Calculated properties

The reaction O-H* + Ru(dmpd)2 → O-Ru(dmpd)* + Hdmpd (Ru(dmpd)2 = bis(2,4-dimethylpentadienyl)ruthenium) on methylated amorphous SiO2 with 2.8 Si-CH3/nm² and 1.4 OH/nm² (model of SiOCH) (1.45 nm² supercell, gas pressure 10 Pa) was studied in transition-state theory on optB88-vdW//r2SCAN+rVV10 (remark: not checked against measurements; one patch of a glass that a learned potential made; the slab may have a lower form), where its E_a for desorption of the gaseous product (Arrhenius, 250 °C) equals 1.51 eV and its 250 °C desorption rate constant of the gaseous product, as log10(k/s⁻¹) equals 5.3. Within transition-state theory on optB88-vdW//r2SCAN+rVV10, the reaction Cl* + BuSH → SBu* + HCl (BuSH = butanethiol) on chlorinated monoclinic HfO2(-111) surface with 2.3 terminal and 6.9 bridging Cl atoms per nm² (1.31 nm² supercell, gas pressure 10 Pa) (remark: not checked against measurements; includes the strain of a crowded layer) is found to have an E_a for desorption of the gaseous product (Arrhenius, 250 °C) of 0.31 eV and a 250 °C desorption rate constant of the gaseous product, as log10(k/s⁻¹) of 11.7. Within transition-state theory on rev-vdW-DF2//r2SCAN+rVV10, the reaction [C4H12NSi]* + Ru(tmm)(CO)3 → [C4H12NSi]Ru(tmm)(CO)2* + CO (Ru(tmm)(CO)3 = tricarbonyl(trimethylenemethane)ruthenium) at a full inhibitor layer of bis(dimethylamino)dimethylsilane (bound by SiMe2(NMe2)2 + H* → SiC4H12N* + C2H7N; 2.0 per nm²) on β-Si3N4(0001) surface with OH and NH densities of 6.0 and 6.0 nm⁻², respectively (1.50 nm² supercell, gas pressure 10 Pa) (remark: not checked against measurements; the slab has a lower form; with estimated vibrations) is found to have an E_a for desorption of the gaseous product (Arrhenius, 250 °C) of 0.12 eV and a 250 °C desorption rate constant of the gaseous product, as log10(k/s⁻¹) of 13.0. The reaction O-[C6H11]* + Ru(EtCp)2 → O-Ru(EtCp)* + [C6H11]EtCp (Ru(EtCp)2 = bis(ethylcyclopentadienyl)ruthenium) at a full inhibitor layer of 3-hexyne (bound by hexyne + H* → C6H11*; 2.7 per nm²) on amorphous TiO2 surface with an OH density of 4.1 nm⁻² (1.46 nm² supercell, gas pressure 10 Pa) was studied in transition-state theory on HSE06-D3(BJ)//r2SCAN+rVV10 (remark: not checked against measurements; one patch of a glass that a learned potential made; the separated products may be too high; with estimated vibrations), where its E_a for desorption of the gaseous product (Arrhenius, 250 °C) equals 0.92 eV and its 250 °C desorption rate constant of the gaseous product, as log10(k/s⁻¹) equals 8.0. The reaction [C4H4N]* + MoCl5 → Cl* + [C4H4N]MoCl4 at a full inhibitor layer of pyrrole (bound by pyrrole + OH* → C4H4N* + H2O; 2.7 per nm²), less one molecule per cell, on amorphous Al2O3 surface with an OH density of 7.2 nm⁻² (1.11 nm² supercell, gas pressure 10 Pa) was studied in transition-state theory on optB88-vdW//r2SCAN+rVV10 (remark: not checked against measurements; in the adsorbed product the ligand only bridges to the surface; one patch of a glass that a learned potential made; the slab has a lower form; with estimated vibrations), where its E_a for desorption of the gaseous product (Arrhenius, 400 °C) equals 1.13 eV and its 400 °C desorption rate constant of the gaseous product, as log10(k/s⁻¹) equals 10.1. The reaction C3H10NSi* + H2 → C3H11NSi + H* at a full inhibitor layer of hexamethyldisilazane (bound by SiMe3(NHSiMe3) → SiC3H10N* + SiC3H9*; 1.3 per nm²) on pristine Mo(110) (1.54 nm² supercell, gas pressure 10 Pa) was studied in transition-state theory on r2SCAN+rVV10 (remark: this method missed its lab check on layers' densities and losses), where its E_a for desorption of the gaseous product (Arrhenius, 250 °C) equals 1.18 eV, its log10 of the pre-exponential factor for product desorption in s⁻¹ at 250 °C equals 18.0 and its 250 °C desorption rate constant of the gaseous product, as log10(k/s⁻¹) equals 6.7. The reaction O-H* + HfCp(NMe2)3 → O-Hf(C5H5)(NMe2)2* + HNMe2 (HfCp(NMe2)3 = (cyclopentadienyl)tris(dimethylamido)hafnium) on amorphous Ta2O5 with 4.7 OH per nm² (1.27 nm² cell, gas at 10 Pa) was studied in transition-state theory on rev-vdW-DF2//r2SCAN+rVV10 (remark: not checked against measurements; an upper limit; one patch of a glass that a learned potential made; the slab has a lower form), where its E_a for desorption of the gaseous product (Arrhenius, 250 °C) equals 0.67 eV and its 250 °C desorption rate constant of the gaseous product, as log10(k/s⁻¹) equals 12.3. The reaction C3H9OSi* + H2 → C3H10OSi + H* at a full inhibitor layer of (dimethylamino)trimethylsilane (bound by SiMe3(NMe2) + H* → SiC3H9* + C2H7N; 3.0 per nm²) on hydroxylated m-ZrO2(-111) with 4.5 bridging OH/nm² (1.33 nm² supercell, gas pressure 10 Pa) was studied in transition-state theory on optB88-vdW//r2SCAN+rVV10 (remark: r2SCAN+rVV10 missed its lab check on layers' densities and losses), where its E_a for desorption of the gaseous product (Arrhenius, 250 °C) equals 1.11 eV and its 250 °C desorption rate constant of the gaseous product, as log10(k/s⁻¹) equals 7.3.